{"compound": "LaRhCuZn", "space_group": "R3m", "system": "neutral Cu monovacancy, 32-atom supercell, referenced to the pure elements", "method": "PET-OMAD-S (machine-learned potential)", "formation energy [eV]": 0.27}
{"compound": "Mg3La4Ag", "space_group": "P4/mmm", "system": "In substitutional on Ag, 1 of 4 replaced", "method": "HSE06 hybrid DFT", "ΔE_sub [eV]": -0.60}